ωB97X-D3(BJ) predicts that the gas-phase reaction SiCl(CH3)3 + Si(OH)(OSiH3)3 → Si(OH)(CH3)3 + SiCl(OSiH3)3 (second reactant: a molecular model of a lone silanol; surface modeled: silica) has an entropy of the singlet transition state relative to the separated reactants at 298 K and 1 bar of -224.9 J/(mol K) and a ZPE contribution to ΔH‡ relative to the separated reactants on the singlet surface of 9.1 kJ/mol.
rev-vdW-DF2 predicts that the reaction cyclo[C(CH(CH3)2)CH(O)CHC(CH3)CHCH]* → cymene* + O* on Ru(0001) (cymene: p-cymene) (remark: this method missed its lab check) has an intrinsic activation energy of the surface step, from the adsorbed reactant of 0.57 eV.
HSE06-D3(BJ)//r2SCAN+rVV10 predicts that MoF6 adsorbed on Cu2O(100) with 5.6 bridging OH per nm² (a model of copper's native oxide) (1.43 nm² cell) (remark: not checked against measurements; a structure isn't fully relaxed; an electron probably moves on adsorption; its electronic state is in doubt; the adsorbed molecule is an ion) has an energy of molecular adsorption, with negative values meaning bound of -1.41 eV.
scalar-relativistic CCSD(T) predicts that an isolated pair of neutral Ti and Ba atoms (lowest electronic state found, spin-unrestricted) (remark: unlike r2SCAN's) has a difference between the numbers of majority- and minority-spin electrons at 1.8 Å of 0.00 and a difference between the numbers of majority- and minority-spin electrons at 2 Å of 0.00.
transition-state theory on optB88-vdW//r2SCAN+rVV10 predicts that the reaction O-H* + Hf(NEtMe)4 → O-Hf(NEtMe)3* + HNEtMe (Hf(NEtMe)4 = tetrakis(ethylmethylamido)hafnium) at a full inhibitor layer of bis(dimethylamino)dimethylsilane (bound by SiMe2(NMe2)2 + H* → SiC4H12N* + C2H7N; 2.1 per nm²), less one molecule per cell, on amorphous SiO$_{2}$ surface with an OH density of 4.1 nm⁻² (1.45 nm² supercell, gas pressure 10 Pa) (remark: not checked against measurements; one patch of a glass that a learned potential made; the reference layer relaxed to a lower form; the slab has a lower form; with estimated vibrations) has an Arrhenius activation energy at 250 °C, relative to the adsorbed state of 0.23 eV, a log10[k(250 °C)/s⁻¹] for the adsorbed precursor state reacting of 11.0, a log10 of the reverse rate constant in s⁻¹ at 250 °C of 3.9 and a log10 of the reaction probability per impingement at T = 250 °C of 0.0.
rev-vdW-DF2 gives SiH2Cl adsorbed on Si-terminated IrSi(011) (axes b < a < c) (remark: this method missed its lab check) a formation energy taking SiH$_{4}$(g), HCl(g) and H$_{2}$(g) as reference states of -2.43 eV.
HSE06 on r2SCAN geometries gives an O atom (bonded to 4 In; 2.40 Å from the defect) at an O vacancy holding one H (charge +1; as H on metal; the missing O was bonded to 3 In; nearest metals In at 2.0 Å, In at 2.5 Å, Zn at 2.8 Å, In at 2.9 Å and In at 3.3 Å) in amorphous mixed oxide of indium, gallium and zinc in the atomic proportions 4:2:3 (remark: such values missed their lab check; a learned potential made the glass) a NQCC C_Q for ¹⁷O of 2.92 MHz.
r2SCAN+rVV10 predicts that wurtzite-type AlN with calcium substituted on 12.5% and zirconium on 12.5% of the cation sites (stress-free, Al$_{36}$Ca$_{6}$Zr$_{6}$N$_{48}$ SQS supercell, one configuration) has a low-frequency dielectric constant for E ⊥ c, clamped cell of 9.65 and an ε$_{33}$^S (static) of 12.29.
HSE06-D3(BJ)//r2SCAN+rVV10 gives the etch step (*Ge)(*Si)(*SiH)SiH + F2(g) → (*Ge)(*Si)SiHF + *SiHF (F2 breaking the Si-Si dimer bond; Ge in place of one of the site's Si neighbours) on Si(100)-(2×1), with one H on each dimer atom (1.18 nm² cell) (remark: not checked against measurements) a reaction energy from the separated reactants to the product of -7.71 eV and an E$_{rxn}$ at the lowest-energy site found, separated reactants → product of -7.78 eV.
ωB97X-D3(BJ) predicts that the transition state of the gas-phase reaction Hf(MeCp)2(CH3)2 + Si(NH2)4 → Hf(MeCp)2(CH3)(NH2) + Si(CH3)(NH2)3 (singlet path; second reactant: a molecular model of an amino group; surface modeled: silicon nitride) (remark: another of the model's groups binds in the highest saddle, which may lie too low) has an imaginary-mode wavenumber (magnitude) of 194 1/cm, a d(Hf–Si) of the additional bond between the reactants of 3.05 Å, a Mayer bond order of the extra hafnium–silicon bond connecting the two reactant fragments of 0.15, a d(Hf–N) of the additional bond between the reactants of 2.68 Å, a Mayer bond order of the extra hafnium–nitrogen bond connecting the two reactant fragments of 0.30 and an overall charge on the first reactant's atoms by Hirshfeld (stockholder) partitioning of -0.15 e.
r2SCAN meta-GGA gives a random fcc Ir0.667Ru0.333 alloy an a-axis lattice parameter of 3.824 Å, an average Ir-Ir bond length, d$_{avg}$ of 2.713 Å, a mean Ir-Ru bond length of 2.699 Å and an average Ru-Ru bond length, d$_{avg}$ of 2.687 Å.
transition-state theory on HSE06-D3(BJ)//r2SCAN+rVV10 predicts that the reaction O-H* + Mo(MeCp)(CO)2(NO) → O-Mo(CO)2(NO)* + MeCpH (Mo(MeCp)(CO)2(NO) = dicarbonyl(methylcyclopentadienyl)(nitrosyl)molybdenum) at a full inhibitor layer of (dimethylamino)trimethylsilane (bound by SiMe3(NMe2) + H* → SiC3H9* + C2H7N; 2.7 per nm²), less one molecule per cell, on amorphous Al$_{2}$O$_{3}$ surface with an OH density of 7.2 nm⁻² (1.11 nm² supercell, gas pressure 10 Pa) (remark: not checked against measurements; an unconfirmed saddle; one patch of a glass that a learned potential made; the slab has a lower form; with estimated vibrations) has a log10 of the net rate per site in s⁻¹ at 150 °C, for this reaction in the absence of competing ones of -10.7, a log10 of the net rate per site in s⁻¹ at 250 °C, for this reaction in the absence of competing ones of -9.1 and a log10 of the net rate per site in s⁻¹ at 350 °C, for this reaction in the absence of competing ones of -8.0.
harmonic transition-state theory on optB88-vdW//rev-vdW-DF2 gives the reaction Mo((CH3)3CN)(N(CH3)2)* → Mo(N(CH3)2)* + (CH3)3CN* on Si-terminated hexagonal MoSi2(10-11) (remark: the same calculation in rev-vdW-DF2 missed its lab check on barriers; the saddle has no imaginary mode on a rigid slab) a 200 °C forward rate constant, log10(k/s⁻¹) of 12.3, a 300 °C forward rate constant, log10(k/s⁻¹) of 12.7, a 400 °C forward rate constant, log10(k/s⁻¹) of 13.0 and a log₁₀(k_−1/s⁻¹), reverse step, per site with θ = 1 for each reacting adsorbate, T = 300 °C of 7.2.
r2SCAN+rVV10 predicts that SiBr$_{4}$ adsorbate on the clean (111) surface of copper (non-dissociative adsorption, θ = 1.14 nm⁻²) (remark: at best metastable, as a reacted form is lower in r2SCAN+rVV10) has an E$_{def}$,surf of 0.01 eV, a deformation energy of the adsorbate of 0.01 eV, an adsorbate-slab interaction energy, excluding deformation energies of -0.71 eV, a ΔE$_{c}$,nl on adsorption (nonlocal dispersion term) of -0.51 eV, a change in zero-point energy upon adsorption of 0.00 eV and a highest harmonic wavenumber of the adsorbate of 488 1/cm.
LAK on r2SCAN geometries gives an O atom (bonded to 3 In at 2.11 to 2.19 Å) in a-In$_{2}$O$_{3}$ (undefected host, quenched structure no. 2) (remark: such values missed their lab check; a learned potential made the glass) a NQCC C_Q for ¹⁷O of 3.78 MHz.
rev-vdW-DF2//r2SCAN+rVV10 gives the reaction O-H* + SiCl4 → O-SiCl3* + HCl (first ligand exchange) on hydroxylated monoclinic HfO$_{2}$($\bar{1}$11) with 2.3 terminal and 2.3 bridging OH/nm² (1.31 nm² surface cell) (remark: r2SCAN+rVV10 missed its lab check on barriers; a higher saddle may lie on the way; no saddle was found) an energy barrier measured from the start of the path of 1.28 eV.